Computed values

Within LDA, NiAs-type niobium monosulfide (uniaxially strained by -0.75% along [11-20]) is found to have a computed bandgap of 0.00 eV.
C2HgN2Se2 in P21/c (uniaxially strained by -1% along [010]) was studied in HSEsol, where its computed bandgap equals 3.20 eV.